Calculated properties

compound; case; functional; remark; critical defect density nc for a 10% loss of lattice thermal conductivity (LTC) at room temperature [cm^-3]; critical defect density nc for a 50% loss of lattice thermal conductivity (LTC) at room temperature [cm^-3]
germanium (Ge); Ti(Ge), zero net charge; HSE06 (partly with r²SCAN force constants) + T-matrix and Boltzmann transport; "the same calculation in r2SCAN missed its lab check; from a small supercell, whose images affect the defect strongly"; 6.9e+18; 1.4e+20